Calculated properties

DD-RSH-CAM gives Pd_Hf in hafnium(IV) oxide (space group Pca21) (remark: less sure for a partly filled d or f shell; the carriers may be the host's own; a charge may not be stable) a transition level above valence band (+2/+1) of 1.09 eV and a transition level below conduction band (+2/+1) of 6.02 eV.